DFT results

According to TASK, V_O near the Al2O3/InP(001) interface (In-terminated InP) (3.5 Å into the amorphous Al2O3 from interface 1, the upper cation-terminated (001) face of InP against Al2O3, at a site bonded to 3 Al) (remark: one site in one model; shallow levels aren't counted; includes a wider rearrangement of the stack; a lower structure may be missing) has a charge state with minimum formation energy at the InP VBM of 2 e and an equilibrium charge state with E_F at the conduction band edge of InP of 0.00 e.